compound; symmetry; case; functional; result
trigonal CrSeBr; #156; 2D form, 3-layer slab; rVV10; "mean nearest-neighbour distance 2.555 Å; thickness between the outermost atoms 15.25 Å; average interlayer distance d 6.136 Å"
rhombohedral V3ZrC4(11-20); #166; 6.0 Å slab; r2SCAN; "mean nearest-neighbour distance 1.979 Å; slab thickness between the outermost nuclei 4.859 Å; shortest interatomic distance d_min 1.901 Å"
hexagonal GaZnIr(10-10); #189; 20.5 Å slab; r2SCAN; "mean nearest-neighbour distance 2.564 Å; slab thickness between the outermost nuclei 18.49 Å; shortest interatomic distance d_min 2.475 Å"
tetragonal VHf4N4(1 1 0); #87; 9.8 Å slab; r2SCAN; "mean nearest-neighbour distance 2.107 Å; slab thickness between the outermost nuclei 8.634 Å; shortest interatomic distance d_min 2.056 Å"